First-principles data

- CaRh3Ge2 (P6/mmm, #191): r2SCAN meta-GGA rigidity modulus 81.4 GPa, Young modulus 207 GPa, Poisson ratio (ν) 0.27, mass density 8.03 g/cm^3, modulus of hydrostatic compression 148 GPa, universal anisotropy 0.10
- Sr2CuAl2 (Immm): r2SCAN meta-GGA minimum Cu–Al interatomic distance 2.61 Å, minimum Sr–Al interatomic distance 3.35 Å
- AgIn4SbSe8 (R3m): r2SCAN+rVV10 rigidity modulus 13.2 GPa, Young modulus 36.8 GPa, Poisson ratio (ν) 0.40, mass density 5.85 g/cm^3, modulus of hydrostatic compression 59.5 GPa, universal anisotropy 2.6
- Cs3RbTl2F6 (C2/m): r2SCAN meta-GGA conduction-band effective mass at 16° from the c axis 0.53 m_e, electron effective mass along the b axis 0.65 m_e, effective mass of electrons at an angle of 16° to the normal of the (100) plane 0.83 m_e
- Cs3TmBi2Se6 (C2/m, #12): r2SCAN+rVV10 shifted to the HSE06 gap static index of refraction (electronic only) 2.70, clamped-ion dielectric permittivity ε(∞) 7.30, refractive index n (λ = 589 nm) 3.03, birefringence Δn at long wavelengths 0.214, Δn(589 nm) 0.352, optical absorption edge at 1 μm⁻¹ (direct transitions only) 2.85 eV
- Ti2GeH (I4/mcm, #140): r2SCAN meta-GGA 450 nm reflectance 50 %, 550 nm reflectance 52 %, 633 nm reflectance 50 %, 650 nm reflectance 51 %
- Ca2In3Ga2 (C2/m): r2SCAN meta-GGA avg. Bader charge (Ca) 1.35 e, avg. Bader charge (In) -0.38 e, avg. Bader charge (Ga) -0.78 e
- NiPtSe4 (P2/m, #10): r2SCAN+rVV10 DOS at EF with SOC 0.32 per eV per atom
- Ba9Sr4Ca2 (P-3m1, #164): r2SCAN meta-GGA avg. Bader charge (Ba) 0.27 e, avg. Bader charge (Sr) -0.07 e, avg. Bader charge (Ca) -1.07 e
- FeNi2Ir (P4/mmm, #123): r2SCAN meta-GGA resistivity × MFP, worst axis 10.3 ×10⁻¹⁶ Ω m², charge-current spin polarization Pj 44 %
- LaZn2Ga2 (I4/mmm, #139): r2SCAN meta-GGA La-5d N(EF) per eV per La atom 0.61, La-4f N(EF) per eV per La atom 0.091, Zn-3d N(EF) per eV per Zn atom 0.013, Ga-4s N(EF) per eV per Ga atom 0.052, Ga-4p N(EF) per eV per Ga atom 0.26
- Fe4Ir5Zn (P4/mmm, #123): r2SCAN meta-GGA DOS at EF with SOC 0.25 per eV per atom, cohesive energy Ec including the spin-orbit interaction 5.38 eV/atom